Calculated properties

formula & space group & case & method & remark & result \\
\hline
FeB-type YNi & - & (001) surface plane, 5.4 Å film & r²SCAN & - & density of states within about 0.2 eV of the Fermi energy 0.516 states/eV per atom \\
rhombohedral Pt$_2$Bi$_3$Sb & R$\bar{3}$, no. 148 & (0001) surface plane, 11.9 Å film & DFT-LDA & - & density of states within about 0.2 eV of the Fermi energy 0.614 states/eV per atom \\
rhombohedral RhCo & R$\bar{3}$m, no. 166 & (10$\bar{1}$0) surface plane, 6.1 Å film & GGA-PBE & - & density of states within about 0.2 eV of the Fermi energy 1.567 states/eV per atom; DOS spin polarization near E$_F$ -33.11 %; largest atomic spin magnetic moment 1.995 μB \\
cubic yttrium dodecaboride & Fm$\bar{3}$m, no. 225 & (001) surface plane, 11.2 Å film & r²SCAN & - & density of states within about 0.2 eV of the Fermi energy 0.162 states/eV per atom \\
Be1 Ca1 Pb2 Ti1 & P4/nmm & - & r²SCAN & - & density of states within about 0.2 eV of the Fermi energy 0.328 states/eV per atom; DOS spin polarization near E$_F$ -15.89 %; largest atomic spin magnetic moment 1.369 μB \\
hexagonal titanium aluminide & P$\bar{6}$m2, no. 187 & (11$\bar{2}$0) surface plane, 8.5 Å film & GGA-PBE & - & density of states within about 0.2 eV of the Fermi energy 0.901 states/eV per atom \\
α-titanium & - & - & r²SCAN & - & density of states within about 0.2 eV of the Fermi energy 0.903 states/eV per atom; Fermi velocity averaged over the Fermi surface 3.019 10⁵ m/s \\
hexagonal Hf$_3$Sb & P6$_3$/mmc, no. 194 & - & DFT-LDA & - & density of states within about 0.2 eV of the Fermi energy 1.207 states/eV per atom \\
tetragonal TeSe & P4/mmm, no. 123 & - & optB88-vdW & - & density of states within about 0.2 eV of the Fermi energy 0.660 states/eV per atom \\
orthorhombic Hf$_2$NbN$_3$ & Immm, no. 71 & (001) surface plane, 14.2 Å film & revPBE & - & density of states within about 0.2 eV of the Fermi energy 0.429 states/eV per atom \\
tetragonal NbRuAl$_2$ & I$\bar{4}$m2, no. 119 & (100) surface plane, 3.9 Å film & GGA-PBE & - & density of states within about 0.2 eV of the Fermi energy 0.938 states/eV per atom \\
orthorhombic TaMo & Cmmm, no. 65 & (010) surface plane, 14.0 Å film & GGA-PBEsol & - & density of states within about 0.2 eV of the Fermi energy 0.795 states/eV per atom \\
orthorhombic CoPtAl$_2$ & Pmc2$_1$, no. 26 & - & GGA-PBEsol & - & density of states within about 0.2 eV of the Fermi energy 0.584 states/eV per atom \\
V2WC3 & P-62c & (10-10) surface, 12.8 Å film & GGA-PBEsol & - & density of states within about 0.2 eV of the Fermi energy 0.714 states/eV per atom \\
orthorhombic CoWP & Pnma, no. 62 & (001) surface plane, 6.7 Å film & DFT-LDA & - & density of states within about 0.2 eV of the Fermi energy 0.632 states/eV per atom \\
CsCl-type ruthenium aluminide & - & (110) surface plane, 6.4 Å film & DFT-LDA & - & density of states within about 0.2 eV of the Fermi energy 1.000 states/eV per atom \\
tetragonal W$_2$MoSi$_6$ & I4/mmm, no. 139 & (110) surface plane, 9.1 Å film & r²SCAN & - & density of states within about 0.2 eV of the Fermi energy 0.410 states/eV per atom \\
rhombohedral MoPBr & R3m, no. 160 & 2D slab, 4 layers & DFT-LDA & - & density of states within about 0.2 eV of the Fermi energy 0.367 states/eV per atom \\
tetragonal ordered Sn$_{0.5}$Ge$_{1.5}$Pb & I$\bar{4}$m2, no. 119 & (100) surface plane, 6.7 Å film & DFT-LDA & - & density of states within about 0.2 eV of the Fermi energy 0.392 states/eV per atom \\
HfMoN2 & P-6m2 & (11-20) surface, 9.0 Å film & GGA-PBE & - & density of states within about 0.2 eV of the Fermi energy 0.629 states/eV per atom \\
orthorhombic KFe$_2$S$_3$ & Cmcm, no. 63 & (110) surface plane, 20.0 Å film & r²SCAN & doubtful & density of states within about 0.2 eV of the Fermi energy 0.585 states/eV per atom \\
tetragonal LaNiBN & P4/nmm, no. 129 & (001) surface plane, 22.4 Å film & r²SCAN & - & density of states within about 0.2 eV of the Fermi energy 0.496 states/eV per atom \\
tetragonal MoGeSi & I4mm, no. 107 & (110) surface plane, 7.0 Å film & revPBE & - & density of states within about 0.2 eV of the Fermi energy 0.704 states/eV per atom \\
WC & Cmcm & (001) surface, 8.9 Å film & r²SCAN & - & density of states within about 0.2 eV of the Fermi energy 0.527 states/eV per atom \\